Computed values

[PBEsol] lead tin sulfide (PbSnS2) (R-3m), Al(Sn) center, substituted fraction x = 1/7: ΔE_sub = -0.3 eV
[r2SCAN+SOC] silver gold indium antimonide (AgAu2InSb2) (P-4m2), neutral V(Sb) center (site 2 of 2), 24 atoms per supercell: density of states within about 0.4 eV of the Fermi energy = 0.348 states/eV per atom
[MACE-MPA-0 (machine-learned potential)] zirconium iron boride (ZrFe3B2) (P6/mmm): compression modulus = 236 GPa
[LDA] HfVGa (P4/nmm), (100) surface, 7.4 Å film: E_vac − E_F = 4.1 eV
[WC] K3CrO8 (I-42m), Ba substituting for K (12-fold site), 1 in 6: total spin moment m_s of the cell = 3 μB, largest local magnetic moment (spin contribution) = 1.295 μB
[HSE06] magnesium copper oxide (Mg4CuO5) (I4/mmm) (remark: doubtful): theoretical band-gap energy = 0.8 eV
[HSE06] Ca2MgPt4Ge3 (C222), neutral Pt vacancy (site 2 of 3), 30-atom cell: density of states within about 0.4 eV of the Fermi energy = 0.369 states/eV per atom
[r²SCAN] HfZrCN (11-20) surface (P3m1), d_slab = 4.8 Å: density of states within about 0.2 eV of the Fermi energy = 0.523 states/eV per atom
[MS0] Rb3OI (Pm-3m), Te(I) center, substituted fraction x = 1/7: theoretical largest gap near E_F = 1.307 eV, theoretical E_gap (HOMO-LUMO) = 0.016 eV
[N12] Pt-Ni compound PtNi2 (C2/m), (100) surface plane, d_slab = 7.7 Å: density of states within about 0.2 eV of the Fermi energy = 1.576 states/eV per atom, spin polarisation of the electronic states near the Fermi level = -69.24 %, largest local magnetic moment (spin contribution) = 0.775 μB
[HSE12] hafnium selenide (HfSe2) (R-3m), atomically thin sheet, 4 monolayers: theoretical band-gap energy = 1.4 eV; vs experimental value: bulk HfSe2 (P-3m1): band gap = 1.1 eV
[r2SCAN+D3(BJ)] β-InSe (P63/mmc), Fe substituting for In, 1 in 16: unit-cell parameter a = 4.013 Å, unit cell dimension c = 16.90 Å, ⟨d⟩ from the doped site to its 4 NNs = 2.500 Å, ΔV_atom/V_atom = -1.187 %
[optPBE-vdW] rock-salt HfN (Fm-3m), Lu substituting for Hf, 1 in 27: density of states within about 0.4 eV of the Fermi energy = 0.286 states/eV per atom
[MACE-MPA-0 (machine-learned potential)] tin platinum oxide (SnPtO4) (I41md), (110) surface plane, d_slab = 6.9 Å: surface energy per unit area = 1.2 J m-2
[PET-MAD-S 1.6 (machine-learned potential)] SnGe3C2 (P3m1) (remark: without LO-TO splitting): highest-frequency Γ mode without LO–TO splitting = 673 cm⁻¹
[HSE06] ScPbIO6 (P312), (11-20) surface, 8.1 Å film: theoretical direct band gap = 3.365 eV